First-principles data

We ran PBEsol on HSE06 geometries on a regular Si-Si bond with added H and OH (charge 0; 0.6 Å into the Si from the interface; nearest its centre are Si at 0.7 Å, O at 1.3 Å and O at 1.4 Å) in a stack of Si(001)–SiO₂ interface model 2 (remark: atoms' shifts narrowly missed their lab check; one small model of the interface) and found that its initial-state Si 2p binding energy shift due to the defect, for a single atom 3.3 Å from the defect centre is -0.32 eV, its defect-induced O 1s XPS binding energy shift in the initial-state approximation, averaged over 2 atoms located 3.6 Å from the center of the defect is 0.09 eV, its initial-state O 1s binding energy shift due to the defect, for a single atom 3.9 Å from the defect centre is 0.50 eV, its initial-state Si 2p binding energy shift due to the defect, for a single atom 3.9 Å from the defect centre is 0.01 eV, its initial-state O 1s binding energy shift due to the defect, for a single atom 4.0 Å from the defect centre is 0.23 eV and its defect-induced Si 2p XPS binding energy shift in the initial-state approximation for the one atom of the lower-valued of 2 types located 4.1 Å from the center of the defect is -0.16 eV.
We ran PBEsol on HSE06 geometries on a Si dangling bond (backed by two Si and one O) (charge +1; 1.0 Å into the Si from the Si/SiO2 interface at the channel's lower face; nearest its centre are Si at 0.0 Å, O at 1.6 Å and Si at 2.3 Å) in a stack of HfO2/SiO2 on Si(001) (model 2) (remark: atoms' shifts narrowly missed their lab check; one small model of the interface) and found that its initial-state Si 2p binding energy shift due to the defect, for a single atom 0.0 Å from the defect centre is 1.45 eV, its initial-state O 1s binding energy shift due to the defect, for a single atom 1.6 Å from the defect centre is 1.02 eV, its defect-induced Si 2p XPS binding energy shift in the initial-state approximation, averaged over 2 atoms located 2.3 Å from the center of the defect is 0.71 eV, its initial-state Si 2p binding energy shift due to the defect, for a single atom 3.1 Å from the defect centre is 0.50 eV, its defect-induced Si 2p XPS binding energy shift in the initial-state approximation, averaged over 2 atoms located 3.3 Å from the center of the defect is 0.50 eV and its defect-induced Si 2p XPS binding energy shift in the initial-state approximation, averaged over 3 atoms located 3.8 Å from the center of the defect is 0.35 eV.